DFT results

TiAuZn2 (P4/mmm, tetragonal) was studied in SCAN+rVV10, where its volume equals 15.1 Å3/atom.